- Fe2VO5 [C2/c]: r2SCAN+U, with HSE06's ε∞ maximum zone-center phonon frequency with LO-TO splitting 801 cm^-1, refractive index for light polarised along the slowest principal axis 2.55